titanium (Ti) (P63/mmc), S trapped at a vacancy, S next to 10 Ti by PBEsol on rescaled r2SCAN geometries (remark: not checked against measurements) → binding energy of interstitial S to the vacancy (positive if they attract, without zero-point energy) 1.68 eV, binding energy of interstitial S to the vacancy (positive if they attract, with zero-point energy from r2SCAN) 1.71 eV